{"formula": "CF-type monocalcium aluminate", "xc": "the study of doping limits (r2SCAN, against HSE06's band edges)", "p-type doping limit above the VBM [eV]": 0.84}